Calculated properties

| Compound | Symmetry | System | Theory | Remark | Result |
|---|---|---|---|---|---|
| low (α) cristobalite SiO2(101) with 4.9 Si-H per nm² | - | O atom (in C5H9O2; bonded to H and C; donating an H bond to O) of reacted acetylacetone (enol) (turned into C5H9O2 (with H from the slab, on Si)), coverage = 0.61/nm2 | r²SCAN ΔSCF on r²SCAN+rVV10 geometries | not checked against measurements; other products may be lower | O 1s binding energy shift referenced to the O bonded to H and C in gas-phase Hacac -0.62 eV; initial-state part of the O 1s shift (relative to O bonded to H and C in gaseous Hacac) -0.20 eV; final-state (screening) part of the O 1s shift (relative to O bonded to H and C in gaseous Hacac) -0.42 eV |
| alpha-CaF2 | - | lanthanum incorporated on the calcium sublattice adjacent to oxygen incorporated on the fluorine sublattice, charge 0, atom: O with 1 La at 2.17 Å, 3 Ca at 2.31 Å and 3 F at 2.81 to 2.82 Å, part of the defect | PBEsol ΔSCF on r²SCAN geometries | such values missed their lab check | ΔE_B(O 1s) relative to O_F (q = -1) 1.32 eV |
| amorphous HfO2/amorphous Al2O3 heterostructure | - | O atom (bonded to 1 H at 0.96 Å and 2 Al at 1.89 to 1.99 Å; bonded to the added H; 2.6 Å into the amorphous Al2O3 from the interface) at interstitial H (charge +1; 1.9 Å into the amorphous Al2O3 from the interface) in a stack | PBEsol ΔSCF on HSE06 geometries | atoms' shifts narrowly missed their lab check; one small model of the interface | O 1s core-level shift (CLS) referenced to the same atom in the defect-free cell 2.53 eV; O 1s chemical shift due to final-state effects, relative to the same atom in the defect-free system 0.37 eV |
| (110)Si/SiO2 structure | - | O atom (bonded to 2 Si at 1.62 Å with an angle of 127°; 2.2 Å from the defect's centre; 5.3 Å into the amorphous SiO2 from the interface) at a Si dangling bond (backed by three O) with added Cl (charge 0; 4.6 Å into the amorphous SiO2 from the interface) in a stack | PBEsol ΔSCF on HSE06 geometries | atoms' shifts narrowly missed their lab check; one small model of the interface | O 1s core-level shift with respect to the mean binding energy in the interior of a-SiO2 without the defect 0.00 eV; initial-state term of the O 1s XPS chemical shift, measured from the mean peak position within the amorphous SiO2 layer of the model without the defect 0.07 eV; final-state shift ΔE_FS(O 1s) vs. the mean line inside a-SiO2 without the defect -0.07 eV |
| Ga2O3 in the amorphous phase | - | O atom (neighbours Ga at 1.85 Å (which has 4 O), Ga at 1.85 Å (5 O), Ga at 2.06 Å (4 O); 2.12 Å from the defect) at an O vacancy holding two H (charge 0; as two H on metals; the missing O was bonded to 3 Ga; nearest metals Ga at 1.6 Å, Ga at 2.0 Å, Ga at 2.1 Å, Ga at 3.0 Å and Ga at 3.6 Å) | HSE06 ΔSCF on r²SCAN geometries | not checked against measurements; a learned potential made the glass | O 1s binding energy relative to the average for oxygen in the defect-free film -0.23 eV |
| amorphous In-Ga oxide (In:Ga = 1:5) | - | O atom (neighbours Ga at 1.93 Å (which has 5 O), In at 2.02 Å (4 O), In at 2.11 Å (5 O); 3.42 Å from the defect) at interstitial H (charge -1; as H on metal; nearest metals In at 1.8 Å, In at 2.0 Å, Ga at 2.8 Å, Ga at 2.8 Å and In at 3.2 Å) | HSE06 ΔSCF on r²SCAN geometries | not checked against measurements; a learned potential made the glass; usually not the lowest form at this charge; includes a lasting rearrangement of the glass; without the cell's charged background, about 0.2 eV higher per unit of positive charge | O 1s binding energy relative to the average for oxygen in the defect-free film -0.58 eV |
| amorphous ternary oxide containing gallium and zinc in a mole ratio of 2 to 1 | - | O atom (neighbours Ga at 1.84 Å (which has 4 O), Ga at 1.84 Å (5 O), Zn at 2.05 Å (4 O)), melt-quench model no. 5, without defects | LAK ΔSCF on r²SCAN geometries | not checked against measurements; a learned potential made the glass | O 1s binding energy relative to the average for oxygen in the defect-free film 0.05 eV |
| amorphous Ga-Zn oxide (Ga:Zn = 1:2) | - | O atom (neighbours Ga at 1.83 Å (which has 4 O), Ga at 1.84 Å (4 O), Zn at 2.13 Å (4 O); 3.5 Å from the defect) at an O vacancy (charge +2; the missing O was bonded to 1 Ga and 2 Zn; nearest metals Ga at 1.9 Å, Zn at 2.6 Å, Zn at 3.0 Å, Ga at 3.0 Å and Zn at 3.6 Å) | LAK ΔSCF on r²SCAN geometries | not checked against measurements; a learned potential made the glass; without the cell's charged background, about 0.2 eV higher per unit of positive charge | O 1s binding energy relative to the average for oxygen in the defect-free film -0.30 eV |
| GaN (10-10) face with all top gallium sites singly occupied by NH2 and all top nitrogen sites singly occupied by hydrogen | - | O atom (in C5H7O2, which has no bond to the surface; bonded to C; accepting 3 H bonds from N; one of 2 alike) of reacted acetylacetone (enol) (split into C5H7O2 (with no bond to the surface) and H (on N)), coverage = 1.01/nm2 | r²SCAN ΔSCF on r²SCAN+rVV10 geometries | not checked against measurements; other products may be lower | O 1s binding energy shift relative to O bonded to C in gas-phase acetylacetone -2.29 eV; initial-state part of the O 1s shift (relative to O bonded to C in gaseous Hacac) -0.81 eV; O 1s CLS, final-state (screening) term, relative to O bonded to C in gaseous Hacac -1.48 eV |
| rhombohedral AlLaO3 | - | hafnium incorporated on the aluminum sublattice adjacent to a vacancy on the oxygen sublattice, charge +1, atom: O with 1 Al at 1.86 Å, 1 Hf at 2.01 Å and 4 La at 2.59 to 2.93 Å, 2.0 Å from the defect | HSE06 ΔSCF on r²SCAN geometries | such values missed their lab check | O 1s core-level shift relative to the perfect crystal 0.46 eV |
| amorphous In-Ga-Zn oxide (In:Ga:Zn = 10:1:1) | - | O atom (neighbours In at 2.07 Å (which has 4 O), In at 2.14 Å (5 O), In at 2.17 Å (5 O); 2.42 Å from the defect) at an O vacancy (charge 0; the missing O was bonded to 4 In; nearest metals In at 1.8 Å, In at 2.0 Å, In at 2.4 Å, In at 2.7 Å and In at 3.9 Å) | LAK ΔSCF on r²SCAN geometries | not checked against measurements; a learned potential made the glass | O 1s binding energy relative to the average for oxygen in the defect-free film 0.07 eV |
| hydroxylated (0001) surface of wurtzite ZnO with 5.6 bridging OH groups per nm² | - | O atom (in CHO; bonded to C, and to Zn of the surface) of reacted HCOOH (split into OH (on Zn) and CHO (on O and Zn)), coverage = 0.92/nm2 | r²SCAN ΔSCF on r²SCAN+rVV10 geometries | not checked against measurements; the slab has an unscreened polarization field; other products may be lower | O 1s XPS chemical shift referenced to the O atom bonded to C in the free HCOOH molecule -3.35 eV; initial-state contribution to the O 1s core-level shift relative to O bonded to C in gas-phase HCOOH -1.25 eV; core-hole screening part of the O 1s CLS relative to O bonded to C in an isolated HCOOH molecule -2.10 eV |
| TiN(001)/m-ZrO2(010)/TiN(001) stack with 5.5 extra O atoms per nm² | - | O atom (bonded to 3 Zr at 2.09 to 2.11 Å; 2.8 Å from the defect's centre; 4.7 Å into the monoclinic ZrO2(010) from the electrode's outer plane) at interstitial O (4.3 Å into the monoclinic ZrO2(010) from the electrode's outer plane) in a stack | LAK ΔSCF on r²SCAN geometries | atoms' shifts narrowly missed their lab check; one small model of the interface; includes a wider rearrangement of the stack | O 1s core-level shift (CLS) referenced to the same atom in the defect-free cell -0.36 eV |
| clean, distorted cubic TaN(100) surface | - | O atom (bonded to C and Ti, and to Ta of the surface; one of 4 alike) of intact adsorbed Ti(OiPr)4, coverage = 0.65/nm2 | r²SCAN ΔSCF on r²SCAN+rVV10 geometries | not checked against measurements; the thin slab distorts; the surface is metastable, as it has a lower form; the slab is probably too thin, so it may be 0.4 eV off; the hole is probably overscreened in this small cell | core-level O 1s binding-energy shift (relative to O bonded to C and Ti in gaseous Ti(OiPr)4, after adding the adsorbate-free surface's work function) -0.88 eV; final-state (screening) part of the O 1s shift (relative to O bonded to C and Ti in gaseous Ti(OiPr)4, after adding the adsorbate-free surface's work function) -1.79 eV |
| amorphous Al2O3 on amorphous InGaZn4O7 | - | O atom (bonded to 3 In at 2.06 to 2.33 Å; 2.1 Å from the defect's centre; 2.5 Å into the amorphous InGaZn4O7 from the interface) at an O vacancy (charge +2; 1.4 Å into the amorphous InGaZn4O7 from the interface) in a stack | r²SCAN ΔSCF on HSE06 geometries | atoms' shifts narrowly missed their lab check; one small model of the interface | O 1s core-level shift (CLS) referenced to the same atom in the defect-free cell 0.79 eV |
| clean Pd(111) | - | O atom (bonded to Ru, and to Pd of the surface; one of 3 alike) of intact adsorbed RuO4, coverage = 0.95/nm2 | RPBE ΔSCF on r²SCAN+rVV10 geometries | not checked against measurements | O 1s BE shift (after adding the work function of the surface without adsorbates, reference: O attached to Ru in RuO4 vapor) -4.42 eV |
| O-covered Mo(110) (0.50 ML, threefold sites, 2×1) | - | O atom (in C4H10O3P; bonded to P, and to Mo of the surface; accepting an H bond from O) of reacted BuPO3H2 (split into C4H10O3P (on Mo) and H (on O)), coverage = 0.55/nm2 | r²SCAN ΔSCF on r²SCAN+rVV10 geometries | not checked against measurements; other products may be lower | core-level O 1s binding-energy shift (relative to O bonded to P in gaseous BuPO3H2, after adding the adsorbate-free surface's work function) -0.09 eV; initial-state part of the O 1s shift (relative to O bonded to P in gaseous BuPO3H2, after adding the adsorbate-free surface's work function) 2.57 eV; final-state (screening) part of the O 1s shift (relative to O bonded to P in gaseous BuPO3H2, after adding the adsorbate-free surface's work function) -2.66 eV |
| amorphous InGaZnO_x (In/Ga/Zn molar ratio 3/1/1) | - | O atom (neighbours Zn at 2.12 Å (which has 4 O), In at 2.12 Å (4 O), In at 2.14 Å (4 O), In at 2.18 Å (6 O); 1.92 Å from the defect) at an O vacancy holding one H (charge +1; as H on metal; the missing O was bonded to 3 In and 1 Zn; nearest metals In at 2.1 Å, In at 2.2 Å, Zn at 2.2 Å, In at 2.4 Å and Ga at 2.9 Å) | LAK ΔSCF on r²SCAN geometries | not checked against measurements; a learned potential made the glass; without the cell's charged background, about 0.2 eV higher per unit of positive charge | O 1s binding energy relative to the average for oxygen in the defect-free film -0.05 eV |
| (001)Si/Al2O3 structure | - | O atom (bonded to 2 Al at 1.70 to 1.71 Å with an angle of 137°; 6.1 Å from the defect's centre; 3.6 Å into the amorphous Al2O3 from the other interface) at an O vacancy (charge 0; 6.7 Å into the amorphous Al2O3 from the interface) in a stack | r²SCAN ΔSCF on HSE06 geometries | atoms' shifts narrowly missed their lab check; one small model of the interface; includes a wider rearrangement of the stack | O 1s core-level shift with respect to the mean binding energy in the interior of a-Al2O3 without the defect -1.71 eV |
| bare anatase TiO2(101) | - | O atom (bonded to C, and to Ti of the surface) of intact adsorbed acetone, coverage 0.86 per nm² | r²SCAN ΔSCF on r²SCAN+rVV10 geometries | not checked against measurements | core-level O 1s binding-energy shift (relative to O bonded to C in gaseous acetone) 0.49 eV; initial-state part of the O 1s shift (relative to O bonded to C in gaseous acetone) 2.11 eV; final-state (screening) part of the O 1s shift (relative to O bonded to C in gaseous acetone) -1.62 eV |
| Si0.75Ge0.25(001) channel strained to Si with HfO2/SiO2 as gate dielectric | - | O atom (bonded to 3 Si at 1.78 to 1.90 Å; 2.3 Å from the defect's centre; 1.8 Å into the amorphous SiO2 from the Si0.75Ge0.25/SiO2 interface at the channel's upper face) at a Si dangling bond (backed by one Ge, one O and one Si) with added O (charge +1; 0.2 Å into the Si0.75Ge0.25 from the Si0.75Ge0.25/SiO2 interface at the channel's upper face) in a stack | HSE06 ΔSCF | atoms' shifts narrowly missed their lab check; one small model of the interface; the alloy is an ordered stand-in; the defect has rebonded away from its first site | O 1s core-level shift (CLS) referenced to the same atom in the defect-free cell 1.83 eV |
| amorphous ternary oxide containing indium and zinc in a mole ratio of 1 to 2 | - | O atom (neighbours Zn at 1.98 Å (which has 4 O), Zn at 2.01 Å (3 O), In at 2.14 Å (6 O), In at 2.15 Å (6 O); 2.64 Å from the defect) at an O vacancy holding one H (charge -1; as H on metal; the missing O was bonded to 4 Zn; nearest metals Zn at 1.7 Å, Zn at 1.7 Å, Zn at 1.9 Å, Zn at 2.3 Å and Zn at 3.2 Å) | HSE06 ΔSCF on r²SCAN geometries | not checked against measurements; a learned potential made the glass; it may ionize in a larger cell; metals trap two of the electrons, and in HSE06 such forms are almost never as stable as charge +1; without the cell's charged background, about 0.2 eV higher per unit of positive charge | O 1s binding energy relative to the average for oxygen in the defect-free film -0.09 eV |
| hydrogen-passivated Si(110) surface with one H per outermost Si atom | - | O atom (bonded to 2 Si of the surface) of reacted N2O (split into N2 (with no bond to the surface) and O (on Si)), coverage = 0.80/nm2 | r²SCAN ΔSCF on r²SCAN+rVV10 geometries | not checked against measurements; other products may be lower | O 1s XPS chemical shift referenced to the O atom bonded to N in the free N2O molecule -5.85 eV; initial-state contribution to the O 1s core-level shift relative to O bonded to N in gas-phase N2O -2.60 eV; core-hole screening part of the O 1s CLS relative to O bonded to N in an isolated N2O molecule -3.25 eV |
| SiO2 on strain-free, (001)-oriented Si0.25Ge0.75 | - | O atom (bonded to 2 Si at 1.62 to 1.67 Å with an angle of 119°; 3.1 Å from the defect's centre; 0.4 Å into the amorphous SiO2 from the interface) at a Ge dangling bond (backed by two Si and one Ge) (charge 0; spin moment 1 μB; 1.4 Å into the Si0.25Ge0.75 from the interface) in a stack | HSE06 ΔSCF | atoms' shifts narrowly missed their lab check; one small model of the interface; the alloy is an ordered stand-in; the mean of any spin-split line | O 1s core-level shift (CLS) referenced to the same atom in the defect-free cell -0.04 eV |
| amorphous InGaZnO_x (In/Ga/Zn molar ratio 1/4/1) | - | O atom (neighbours Ga at 1.82 Å (which has 4 O), Ga at 1.93 Å (5 O), In at 2.22 Å (2 O); 3.57 Å from the defect) at an O vacancy holding one H (charge -1; as H on metal; the missing O was bonded to 1 In and 2 Ga; nearest metals Ga at 1.8 Å, Ga at 2.0 Å, In at 2.5 Å, Zn at 3.3 Å and Ga at 3.4 Å) | HSE06 ΔSCF on r²SCAN geometries | not checked against measurements; a learned potential made the glass; it may ionize in a larger cell; metals trap two of the electrons, and in HSE06 such forms are almost never as stable as charge +1; without the cell's charged background, about 0.2 eV higher per unit of positive charge | O 1s binding energy relative to the average for oxygen in the defect-free film -0.89 eV |
| amorphous HfO2/amorphous In3GaZn2O8 heterostructure | - | O atom (bonded to 2 Hf at 1.97 to 2.04 Å and 1 Zn at 2.08 Å; 2.5 Å from the defect's centre; 1.6 Å into the amorphous HfO2 from the interface) at interstitial O (charge -2; 0.7 Å into the amorphous HfO2 from the interface) in a stack | r²SCAN ΔSCF on HSE06 geometries | atoms' shifts narrowly missed their lab check; one small model of the interface; includes a wider rearrangement of the stack | O 1s core-level shift (CLS) referenced to the same atom in the defect-free cell -0.44 eV |
| amorphous Al2O3 on amorphous InGa3Zn2O8 | - | O atom (bonded to 1 H at 0.97 Å, 1 Zn at 2.01 Å and 1 Sn at 2.02 Å; bonded to the added H and Sn; 1.5 Å into the amorphous InGa3Zn2O8 from the interface) at Sn on Ga's site with added H (charge +2; 0.6 Å into the amorphous InGa3Zn2O8 from the interface) in a stack | PBEsol ΔSCF on HSE06 geometries | atoms' shifts narrowly missed their lab check; one small model of the interface; includes a wider rearrangement of the stack; an unsure alignment | O 1s core-level shift with respect to the mean binding energy in the interior of a-InGa3Zn2O8 without the defect 0.93 eV; initial-state term of the O 1s XPS chemical shift, measured from the mean peak position within the amorphous InGa3Zn2O8 layer of the model without the defect 0.25 eV; final-state shift ΔE_FS(O 1s) vs. the mean line inside a-InGa3Zn2O8 without the defect 0.68 eV |
| amorphous HfO2/amorphous In2O3 heterostructure | - | O atom (bonded to 1 H at 0.97 Å and 2 In at 2.10 to 2.22 Å; bonded to the added H; 3.0 Å into the amorphous In2O3 from the interface) at Al on In's site with added H (charge +1; 3.5 Å into the amorphous In2O3 from the interface) in a stack | r²SCAN ΔSCF on HSE06 geometries | atoms' shifts narrowly missed their lab check; one small model of the interface; includes a wider rearrangement of the stack | O 1s core-level shift (CLS) referenced to the same atom in the defect-free cell 2.07 eV |
| amorphous ZrO2 on amorphous Al2O3 | - | O atom (bonded to 2 Zr at 1.92 to 1.93 Å with an angle of 151°; 2.9 Å from the defect's centre; 2.9 Å into the amorphous ZrO2 from the interface) at an O vacancy (charge 0; 5.7 Å into the amorphous ZrO2 from the interface) in a stack | HSE06 ΔSCF | atoms' shifts narrowly missed their lab check; one small model of the interface; includes a wider rearrangement of the stack | O 1s core-level shift (CLS) referenced to the same atom in the defect-free cell 0.10 eV |
| cubic In2O3 | - | titanium incorporated on the indium sublattice adjacent to a vacancy on the indium sublattice, charge -2, on the In site with 6 O at 2.18 Å and the In site with 6 O at 2.13 to 2.23 Å, atom: O with 1 Ti at 1.93 Å and 2 In at 2.09 to 2.12 Å, 1.9 Å from the defect | r²SCAN ΔSCF | such values missed their lab check | O 1s core-level shift relative to the perfect crystal -1.07 eV; O 1s BE shift due to initial-state effects, relative to the perfect lattice -1.05 eV; final-state contribution to the O 1s core-level shift relative to the perfect crystal -0.02 eV |
| amorphous ternary oxide containing indium and zinc in a mole ratio of 1 to 5 | - | O atom (of a hydroxyl; neighbours Zn at 1.97 Å (which has 4 O), Zn at 2.09 Å (4 O), Zn at 2.22 Å (5 O); H at 0.993 Å; 0.99 Å from the defect) at interstitial H (charge +1; as a hydroxyl; nearest metals Zn at 2.3 Å, Zn at 2.4 Å, Zn at 2.5 Å, Zn at 2.5 Å and Zn at 2.8 Å) | r²SCAN ΔSCF | a learned potential made the glass; without the cell's charged background, about 0.2 eV higher per unit of positive charge | O 1s binding energy relative to the average for oxygen in the defect-free film 1.44 eV |
| monoclinic HfO2 | P21/c, no. 14 | silicon incorporated on the hafnium sublattice adjacent to tantalum incorporated on the hafnium sublattice, charge +1, atom: O with 1 Si at 1.70 Å and 3 Hf at 2.37 to 2.79 Å, 1.7 Å from the defect | r²SCAN ΔSCF | such values missed their lab check | O 1s binding energy shift with respect to the corresponding site in the pristine bulk 0.57 eV; O 1s binding energy minus its site-averaged value in the defect-free lattice 0.82 eV; initial-state O 1s binding-energy shift with respect to the corresponding site in the pristine crystal 0.45 eV; final-state relaxation contribution to the O 1s BE shift from the perfect-lattice value at the same site 0.12 eV |